{"formula": "TeSeO4", "sg": "C222_1", "xc": "GGA-PBEsol", "remark": "doubtful: the cell and its end members may not have kept one structure", "excess enthalpy over a mechanical mixture of P41212 TeO2 and P41212 SeO2 [meV per atom]": 11.01}